Computed values

Cs2PuBr2Cl4 (I4/mmm) | r2SCAN+rVV10 shifted to the HSE06 gap | direct-transition absorption onset at α = 1 × 10⁴ cm⁻¹ 3.42 eV | theoretical offset of the absorption onset above the band gap 0.61 eV | direct-transition absorption onset at α = 10 × 10⁴ cm⁻¹ 4.34 eV | absorption coefficient at 589 nm from direct transitions 0.00 per μm | ideal PCE at 0.5 μm absorber thickness (direct transitions only) 0.4 %
In₄Ga₅ (I4/mmm) | DFT (r2SCAN) | In 5s PDOS at E_F (states/eV/In atom) 0.12 | In 5p PDOS at E_F (states/eV/In atom) 0.21 | Ga 4s PDOS at E_F (states/eV/Ga atom) 0.092 | Ga 4p PDOS at E_F (states/eV/Ga atom) 0.26
K₃BN₂ (R3̄c) | DFT (r2SCAN) | 3p orbital population per K atom (occupied states) 6.0 | K 3p-band center vs. VBM (occupied states) -13.96 eV | 2p orbital population per B atom (occupied states) 1.6 | B 2p-band center vs. VBM (occupied states) -2.43 eV | 2p orbital population per N atom (occupied states) 4.4 | N 2p-band center vs. VBM (occupied states) -1.59 eV
Pr₂Fe₂O₃S₂ (I4/mmm) | DFT (r2SCAN) | 3p orbital population per S atom (occupied states) 4.9 | S 3p-band center vs. VBM (occupied states) -3.32 eV
Ca₂LaBi₅ (I4/mmm) | r2SCAN+rVV10 | ε″ (interband, 0.5 eV) 54 | ε″ (interband, 0.75 eV) 42 | ε″ (interband, 1 eV) 18 | ε″ (interband, 1.25 eV) 15 | ε″ (interband, 1.5 eV) 24 | ε″ (interband, 2 eV) 16
La₃CoIn₃Sn₂ (P6̄2m) | DFT (r2SCAN) | d ln M/d ln V 1.26 | bulk modulus of elasticity 61.5 GPa
MgTiN2 (R-3m) | hybrid DFT (HSE06) | theoretical lowest direct bandgap 2.56 eV | bandgap calculated with spin–orbit coupling (SOC) 1.28 eV
Rb₃LaU₂Se₆ (C2/m) | hybrid DFT (HSE06) | theoretical lowest direct bandgap 1.05 eV